Compound; System; Theory; Remark; Result
amorphous In-Zn oxide (In:Zn = 1:2); "O atom (bonded to 1 In and 3 Zn; 3.54 Å from the defect) at interstitial H (charge -1; as a hydroxyl; nearest metals In at 2.5 Å, In at 2.6 Å, In at 2.8 Å, In at 2.9 Å and In at 3.3 Å)"; r²SCAN; "not checked against measurements; a learned potential made the glass; metals trap two of the electrons, and in HSE06 such forms are almost never as stable as charge +1; includes a lasting rearrangement of the glass; without the cell's charged background, about 0.2 eV higher per unit of positive charge; with the core hole its sign may differ"; "initial-state O 1s core-level binding energy shift relative to the O average in the defect-free film 0.34 eV; initial-state O 1s core-level shift (CLS) from the same atom's binding energy in the pristine structure 0.17 eV"
amorphous In-Ga-Zn oxide (In:Ga:Zn = 1:2:1); "O atom (bonded to 1 Ga and 2 Zn; 2.83 Å from the defect) at an O vacancy holding one H (charge +1; as H on metal; the missing O was bonded to 1 In and 2 Ga; nearest metals Ga at 1.6 Å, Ga at 2.8 Å, In at 2.8 Å, In at 2.9 Å and Zn at 3.2 Å)"; r²SCAN; "not checked against measurements; a learned potential made the glass; without the cell's charged background, about 0.2 eV higher per unit of positive charge; with the core hole its sign may differ"; "initial-state O 1s core-level binding energy shift relative to the O average in the defect-free film -0.13 eV; initial-state O 1s core-level shift (CLS) from the same atom's binding energy in the pristine structure 0.11 eV"
In-Ga-O in the amorphous phase (In:Ga at. ratio 1:5); "O atom (bonded to 1 In and 2 Ga; 3.20 Å from the defect) at an O vacancy (charge 0; the missing O was bonded to 1 In and 2 Ga; nearest metals Ga at 1.3 Å, Ga at 1.8 Å, In at 2.4 Å, Ga at 3.3 Å and Ga at 3.6 Å)"; r²SCAN; "not checked against measurements; a learned potential made the glass; with the core hole its sign may differ"; "initial-state O 1s core-level binding energy shift relative to the O average in the defect-free film -0.47 eV; initial-state O 1s core-level shift (CLS) from the same atom's binding energy in the pristine structure 0.28 eV"
a-In–Ga–Zn–O with cation ratio In:Ga:Zn = 5:1:3; "O atom (bonded to 3 In and 1 Zn; 3.73 Å from the defect) at interstitial H (charge -1; as H on metal; nearest metals Zn at 1.7 Å, In at 1.9 Å, Zn at 2.6 Å, In at 3.2 Å and In at 3.3 Å)"; r²SCAN; "not checked against measurements; a learned potential made the glass; usually not the lowest form at this charge; includes a lasting rearrangement of the glass; without the cell's charged background, about 0.2 eV higher per unit of positive charge; with the core hole its sign may differ"; "initial-state O 1s core-level binding energy shift relative to the O average in the defect-free film -0.47 eV; initial-state O 1s core-level shift (CLS) from the same atom's binding energy in the pristine structure -0.09 eV"
a-In–Ga–Zn–O with cation ratio In:Ga:Zn = 4:1:1; "O atom (bonded to 2 In and 2 Ga; 2.70 Å from the defect) at an O vacancy (charge 0; the missing O was bonded to 2 In and 1 Ga; nearest metals Ga at 1.6 Å, In at 1.8 Å, In at 2.5 Å, In at 3.3 Å and In at 3.5 Å)"; r²SCAN; "not checked against measurements; a learned potential made the glass; with the core hole its sign may differ"; "initial-state O 1s core-level binding energy shift relative to the O average in the defect-free film 0.34 eV; initial-state O 1s core-level shift (CLS) from the same atom's binding energy in the pristine structure -0.07 eV"
In-Zn-O in the amorphous phase (In:Zn at. ratio 1:5); "O atom (bonded to 1 In and 3 Zn; 3.00 Å from the defect) at an O vacancy holding one H (charge -1; as H on metal; the missing O was bonded to 1 In and 3 Zn; nearest metals Zn at 1.9 Å, Zn at 2.0 Å, Zn at 2.1 Å, In at 2.6 Å and Zn at 3.1 Å)"; r²SCAN; "not checked against measurements; a learned potential made the glass; metals trap two of the electrons, and in HSE06 such forms are almost never as stable as charge +1; without the cell's charged background, about 0.2 eV higher per unit of positive charge; with the core hole its sign may differ"; "initial-state O 1s core-level binding energy shift relative to the O average in the defect-free film 0.50 eV; initial-state O 1s core-level shift (CLS) from the same atom's binding energy in the pristine structure 0.03 eV"
amorphous Ga-Zn oxide (Ga:Zn = 1:1); "O atom (bonded to 1 Ga and 2 Zn; 3.81 Å from the defect) at interstitial H (charge +1; as a hydroxyl; nearest metals Ga at 2.4 Å, Zn at 2.6 Å, Ga at 3.2 Å, Zn at 3.4 Å and Zn at 3.6 Å)"; r²SCAN; "not checked against measurements; a learned potential made the glass; includes a lasting rearrangement of the glass; without the cell's charged background, about 0.2 eV higher per unit of positive charge; with the core hole its sign may differ"; "initial-state O 1s core-level binding energy shift relative to the O average in the defect-free film -0.33 eV; initial-state O 1s core-level shift (CLS) from the same atom's binding energy in the pristine structure 0.08 eV"
a-In–Ga–Zn–O with cation ratio In:Ga:Zn = 2:1:3; "O atom (bonded to 2 In and 2 Zn; 2.75 Å from the defect) at an O vacancy holding one H (charge +1; as H on metal; the missing O was bonded to 2 In, 1 Ga and 1 Zn; nearest metals Ga at 1.7 Å, In at 2.2 Å, In at 2.5 Å, Zn at 2.5 Å and Ga at 3.2 Å)"; r²SCAN; "not checked against measurements; a learned potential made the glass; without the cell's charged background, about 0.2 eV higher per unit of positive charge; with the core hole its sign may differ"; "initial-state O 1s core-level binding energy shift relative to the O average in the defect-free film 0.31 eV; initial-state O 1s core-level shift (CLS) from the same atom's binding energy in the pristine structure 0.16 eV"
In-Zn-O in the amorphous phase (In:Zn at. ratio 2:1); "O atom (bonded to 3 In and 1 Zn; 3.72 Å from the defect) at an O vacancy (charge +2; the missing O was bonded to 3 In and 1 Zn; nearest metals Zn at 2.1 Å, In at 2.4 Å, In at 2.5 Å, In at 3.0 Å and Zn at 3.7 Å)"; r²SCAN; "not checked against measurements; a learned potential made the glass; includes a lasting rearrangement of the glass; without the cell's charged background, about 0.2 eV higher per unit of positive charge; with the core hole its sign may differ"; "initial-state O 1s core-level binding energy shift relative to the O average in the defect-free film 0.28 eV; initial-state O 1s core-level shift (CLS) from the same atom's binding energy in the pristine structure -0.44 eV"
amorphous In-Ga-Zn oxide (In:Ga:Zn = 3:2:1); "O atom (bonded to 1 In and 2 Ga; 2.62 Å from the defect) at interstitial H (charge -1; as H on metal; nearest metals In at 1.8 Å, Ga at 2.0 Å, Zn at 2.0 Å, Ga at 2.8 Å and Ga at 3.1 Å)"; r²SCAN; "not checked against measurements; a learned potential made the glass; usually not the lowest form at this charge; without the cell's charged background, about 0.2 eV higher per unit of positive charge; with the core hole its sign may differ"; "initial-state O 1s core-level binding energy shift relative to the O average in the defect-free film 0.19 eV; initial-state O 1s core-level shift (CLS) from the same atom's binding energy in the pristine structure -0.12 eV"
amorphous In-Ga-Zn oxide (In:Ga:Zn = 2:3:1); "O atom (bonded to 1 In and 2 Ga; 3.82 Å from the defect) at an O vacancy (charge +2; the missing O was bonded to 1 In and 2 Ga; nearest metals In at 2.0 Å, Ga at 2.3 Å, Ga at 2.5 Å, Ga at 3.5 Å and Ga at 3.7 Å)"; r²SCAN; "not checked against measurements; a learned potential made the glass; includes a lasting rearrangement of the glass; without the cell's charged background, about 0.2 eV higher per unit of positive charge; with the core hole its sign may differ"; "initial-state O 1s core-level binding energy shift relative to the O average in the defect-free film 0.34 eV; initial-state O 1s core-level shift (CLS) from the same atom's binding energy in the pristine structure 0.20 eV"
a-In–Ga–Zn–O with cation ratio In:Ga:Zn = 1:3:2; "O atom (bonded to 2 In and 1 Ga; 2.71 Å from the defect) at an O vacancy holding one H (charge +1; as H on metal; the missing O was bonded to 2 Ga and 1 Zn; nearest metals Ga at 1.8 Å, Ga at 1.9 Å, Zn at 2.2 Å, Ga at 2.9 Å and Zn at 3.4 Å)"; r²SCAN; "not checked against measurements; a learned potential made the glass; without the cell's charged background, about 0.2 eV higher per unit of positive charge; with the core hole its sign may differ"; "initial-state O 1s core-level binding energy shift relative to the O average in the defect-free film -0.23 eV; initial-state O 1s core-level shift (CLS) from the same atom's binding energy in the pristine structure 0.23 eV"
Ga-Zn-O in the amorphous phase (Ga:Zn at. ratio 2:1); "O atom (bonded to 2 Ga and 1 Zn; 1.66 Å from the defect) at an O vacancy with two H 3.4 and 5.8 Å away (charge +2; as one H on metal and a hydroxyl; the missing O was bonded to 2 Ga and 1 Zn; the metals nearest to the vacant site are Ga at 1.7 Å, Ga at 2.0 Å, Zn at 2.2 Å, Ga at 3.3 Å and Zn at 3.4 Å)"; r²SCAN; "not checked against measurements; a learned potential made the glass; includes a lasting rearrangement of the glass; without the cell's charged background, about 0.2 eV higher per unit of positive charge; with the core hole its sign may differ"; "initial-state O 1s core-level binding energy shift relative to the O average in the defect-free film 0.41 eV; initial-state O 1s core-level shift (CLS) from the same atom's binding energy in the pristine structure 0.89 eV"
InGaZnO4 quenched into the amorphous state at 3 K ps⁻¹; "O atom (bonded to 3 Ga; 2.21 Å from the defect) at an O vacancy with one H 3.7 Å away (charge -1; as H on metal; the missing O was bonded to 1 In, 1 Ga and 2 Zn; the metals nearest to the vacant site are Ga at 1.2 Å, Ga at 1.7 Å, Ga at 2.8 Å, Zn at 3.0 Å and In at 3.3 Å)"; r²SCAN; "not checked against measurements; a learned potential made the glass; it may ionize in a larger cell; metals trap two of the electrons, and in HSE06 such forms are almost never as stable as charge +1; without the cell's charged background, about 0.2 eV higher per unit of positive charge; with the core hole its sign may differ"; "initial-state O 1s core-level binding energy shift relative to the O average in the defect-free film 0.11 eV; initial-state O 1s core-level shift (CLS) from the same atom's binding energy in the pristine structure -0.02 eV"
a-In–Ga–Zn–O with cation ratio In:Ga:Zn = 1:4:1; "O atom (bonded to 3 Ga; 3.99 Å from the defect) at an O vacancy (charge +2; the missing O was bonded to 3 Ga; nearest metals Ga at 1.6 Å, Ga at 2.3 Å, Ga at 3.0 Å, Ga at 3.2 Å and Ga at 3.3 Å)"; r²SCAN; "not checked against measurements; a learned potential made the glass; includes a lasting rearrangement of the glass; without the cell's charged background, about 0.2 eV higher per unit of positive charge; with the core hole its sign may differ"; "initial-state O 1s core-level binding energy shift relative to the O average in the defect-free film -0.02 eV; initial-state O 1s core-level shift (CLS) from the same atom's binding energy in the pristine structure 0.01 eV"
amorphous In-Ga oxide (In:Ga = 1:1); "O atom (bonded to 2 In and 1 Ga; 3.96 Å from the defect) at an O vacancy (charge 0; the missing O was bonded to 3 Ga; nearest metals Ga at 1.4 Å, Ga at 1.9 Å, Ga at 2.3 Å, In at 3.4 Å and Ga at 3.7 Å)"; r²SCAN; "not checked against measurements; a learned potential made the glass; with the core hole its sign may differ"; "initial-state O 1s core-level binding energy shift relative to the O average in the defect-free film -0.03 eV; initial-state O 1s core-level shift (CLS) from the same atom's binding energy in the pristine structure -0.12 eV"
In-Ga-O in the amorphous phase (In:Ga at. ratio 2:1); "O atom (bonded to 3 In; 2.82 Å from the defect) at an O vacancy (charge 0; the missing O was bonded to 2 In and 1 Ga; nearest metals In at 1.7 Å, Ga at 1.9 Å, In at 2.4 Å, In at 3.4 Å and In at 3.4 Å)"; r²SCAN; "not checked against measurements; a learned potential made the glass; it may ionize in a larger cell; with the core hole its sign may differ"; "initial-state O 1s core-level binding energy shift relative to the O average in the defect-free film -0.67 eV; initial-state O 1s core-level shift (CLS) from the same atom's binding energy in the pristine structure -0.04 eV"
amorphous In-Ga oxide (In:Ga = 1:2); "O atom (bonded to 2 In and 1 Ga; 2.81 Å from the defect) at an O vacancy (charge 0; the missing O was bonded to 2 In and 2 Ga; nearest metals In at 1.8 Å, Ga at 2.1 Å, Ga at 2.1 Å, In at 2.6 Å and Ga at 3.3 Å)"; r²SCAN; "not checked against measurements; a learned potential made the glass; with the core hole its sign may differ"; "initial-state O 1s core-level binding energy shift relative to the O average in the defect-free film 0.28 eV; initial-state O 1s core-level shift (CLS) from the same atom's binding energy in the pristine structure 0.42 eV"
a-In–Ga–Zn–O with cation ratio In:Ga:Zn = 1:1:2; "O atom (bonded to 1 In, 1 Ga and 1 Zn; 2.82 Å from the defect) at an O vacancy (charge 0; the missing O was bonded to 2 Ga and 1 Zn; nearest metals Zn at 1.5 Å, Ga at 1.8 Å, Ga at 2.1 Å, Zn at 3.1 Å and Zn at 3.3 Å)"; r²SCAN; "not checked against measurements; a learned potential made the glass; includes a lasting rearrangement of the glass; with the core hole its sign may differ"; "initial-state O 1s core-level binding energy shift relative to the O average in the defect-free film -0.03 eV; initial-state O 1s core-level shift (CLS) from the same atom's binding energy in the pristine structure 0.06 eV"
Ga-Zn-O in the amorphous phase (Ga:Zn at. ratio 5:1); "O atom (bonded to 1 Ga and 2 Zn; 3.36 Å from the defect) at an O vacancy holding one H (charge -1; as H on metal; the missing O was bonded to 3 Ga and 1 Zn; nearest metals Ga at 1.6 Å, Ga at 1.7 Å, Ga at 2.3 Å, Zn at 2.6 Å and Ga at 3.4 Å)"; r²SCAN; "not checked against measurements; a learned potential made the glass; metals trap two of the electrons; without the cell's charged background, about 0.2 eV higher per unit of positive charge; with the core hole its sign may differ"; "initial-state O 1s core-level binding energy shift relative to the O average in the defect-free film -0.46 eV; initial-state O 1s core-level shift (CLS) from the same atom's binding energy in the pristine structure 0.10 eV"
In-Ga-O in the amorphous phase (In:Ga at. ratio 3:1); O atom (neighbours Ga at 1.85 Å (which has 5 O), In at 2.11 Å (6 O), In at 2.21 Å (7 O), In at 2.26 Å (5 O)), pristine, quenched model 8; r²SCAN; "not checked against measurements; a learned potential made the glass"; initial-state O 1s core-level binding energy shift relative to the O average in the defect-free film 0.11 eV
Ga-Zn-O in the amorphous phase (Ga:Zn at. ratio 1:2); "O atom (bonded to 1 Ga and 3 Zn; 2.92 Å from the defect) at an O vacancy (charge 0; the missing O was bonded to 4 Zn; nearest metals Zn at 1.7 Å, Zn at 1.8 Å, Zn at 2.0 Å, Zn at 3.1 Å and Zn at 3.3 Å)"; r²SCAN; "not checked against measurements; a learned potential made the glass; with the core hole its sign may differ"; "initial-state O 1s core-level binding energy shift relative to the O average in the defect-free film 0.42 eV; initial-state O 1s core-level shift (CLS) from the same atom's binding energy in the pristine structure -0.22 eV"
amorphous In-Ga-Zn oxide (In:Ga:Zn = 2:1:2); "O atom (bonded to 2 Ga and 2 Zn; 3.08 Å from the defect) at an O vacancy (charge +2; the missing O was bonded to 2 In and 1 Zn; nearest metals In at 2.2 Å, In at 2.3 Å, Zn at 2.5 Å, Zn at 2.9 Å and Ga at 3.5 Å)"; r²SCAN; "not checked against measurements; a learned potential made the glass; without the cell's charged background, about 0.2 eV higher per unit of positive charge; with the core hole its sign may differ"; "initial-state O 1s core-level binding energy shift relative to the O average in the defect-free film 0.78 eV; initial-state O 1s core-level shift (CLS) from the same atom's binding energy in the pristine structure 0.31 eV"
a-In–Ga–Zn–O with cation ratio In:Ga:Zn = 3:1:1; "O atom (bonded to 4 In; 3.64 Å from the defect) at an O vacancy (charge +2; the missing O was bonded to 2 In and 2 Zn; nearest metals In at 2.0 Å, In at 2.2 Å, Zn at 2.6 Å, Zn at 2.9 Å and Zn at 3.1 Å)"; r²SCAN; "not checked against measurements; a learned potential made the glass; includes a lasting rearrangement of the glass; without the cell's charged background, about 0.2 eV higher per unit of positive charge; with the core hole its sign may differ"; "initial-state O 1s core-level binding energy shift relative to the O average in the defect-free film 0.33 eV; initial-state O 1s core-level shift (CLS) from the same atom's binding energy in the pristine structure -0.09 eV"
a-In–Ga–Zn–O with cation ratio In:Ga:Zn = 1:3:6; "O atom (neighbours Ga at 1.85 Å (which has 4 O), Zn at 2.01 Å (3 O), Zn at 2.07 Å (5 O), Ga at 2.13 Å (5 O); 2.76 Å from the defect) at an O vacancy (charge 0; the missing O was bonded to 1 Ga and 3 Zn; nearest metals Zn at 1.7 Å, Zn at 1.7 Å, Zn at 1.9 Å, Ga at 2.1 Å and Ga at 3.3 Å)"; r²SCAN; "not checked against measurements; a learned potential made the glass; with the core hole its sign may differ"; "initial-state O 1s core-level binding energy shift relative to the O average in the defect-free film 0.18 eV; initial-state O 1s core-level shift (CLS) from the same atom's binding energy in the pristine structure 0.61 eV"
Ga-Zn-O in the amorphous phase (Ga:Zn at. ratio 1:5); "O atom (bonded to 3 Zn; 2.81 Å from the defect) at an O vacancy holding two H (charge +2; as one H on metal and a hydroxyl; the missing O was bonded to 1 Ga and 3 Zn; nearest metals Ga at 1.8 Å, Zn at 1.9 Å, Zn at 2.5 Å, Ga at 3.2 Å and Zn at 3.2 Å)"; r²SCAN; "not checked against measurements; a learned potential made the glass; without the cell's charged background, about 0.2 eV higher per unit of positive charge; with the core hole its sign may differ"; "initial-state O 1s core-level binding energy shift relative to the O average in the defect-free film -0.13 eV; initial-state O 1s core-level shift (CLS) from the same atom's binding energy in the pristine structure 0.06 eV"